According to r²SCAN, UAsSe [P4/nmm] has a D(E) averaged from about 0.2 eV below to about 0.2 eV above EF of 0.695 states/eV per atom, a DOS spin polarization near EF of 80.93 % and a largest local magnetic moment (spin contribution) of 2.424 μB. As measured, it has an ordered moment of 1.5 μB (ZrSiS type, for U).
At the BEEF-vdW level, CrRu3 [Pm-3m] (+0.8% uniaxial strain along [001]) shows a D(E) averaged from about 0.2 eV below to about 0.2 eV above EF of 1.159 states/eV per atom, a ⟨vF⟩ of 4.173 10⁵ m/s, an energy relative to the unstrained structure of 0.737 meV atom⁻¹ and a uniaxial stress (tension positive) of 2.095 GPa.